## 2H-aluminum nitride, Zn-H pair (Zn_Al–H_i), charge +1, spin 1/2, about Cs symmetry, nucleus: N with 3 Al at 1.86 to 1.90 Å and 1 Zn at 1.89 Å, 3.35 Å from the atom with the most spin, mean of 2 alike
DD-PBE0 on HSE06 geometries results
¹⁴N isotropic hyperfine coupling constant: 2.53 MHz
nitrogen-14 anisotropic hyperfine parameter (A∥ − a)/2: 5.88 MHz
¹⁴N nuclear quadrupole coupling constant: 1.49 MHz
spin density integrated over the atom's Voronoi cell: 0.111 electrons

## wurtzite GaN (P63mc), Mn on Ga's site next to a vacancy of Ga, charge +1, spin 2, about C1 symmetry, nucleus: N with 3 Ga at 1.93 Å, 5.13 Å from the atom with the most spin
PBEsol on HSE06 geometries results
remark: a state with opposed spins is lower; the ground state is unsure
¹⁴N isotropic hyperfine coupling constant: 6.16 MHz
nitrogen-14 anisotropic hyperfine parameter (A∥ − a)/2: 7.24 MHz
¹⁴N nuclear quadrupole coupling constant: 2.47 MHz
spin density integrated over the atom's Voronoi cell: 0.643 electrons

## zinc-blende boron nitride, C-C pair (C_N–C_N), charge +1, spin 1/2, about C2v symmetry, nucleus: N with 4 B at 1.54 to 1.57 Å, 2.43 Å from the atom with the most spin, mean of 2 alike
DD-PBE0 on HSE06 geometries results
¹⁴N isotropic hyperfine coupling constant: 10.6 MHz
nitrogen-14 anisotropic hyperfine parameter (A∥ − a)/2: 4.51 MHz
¹⁴N nuclear quadrupole coupling constant: 0.27 MHz
spin density integrated over the atom's Voronoi cell: 0.076 electrons